1. the reaction N2O* → N2* + O* on Ru(0001) precovered with 2.9 CH2CHCH2 per nm², 1.02 nm² cell: optB88-vdW//rev-vdW-DF2 (remark: the same calculation in rev-vdW-DF2 missed its lab check on clean surfaces' barriers) transition-state energy relative to the adsorbed reactant 0.11 eV, activation barrier for the back reaction starting from separately adsorbed products 2.88 eV, transition-state energy referenced to the vapor-phase reactant -1.41 eV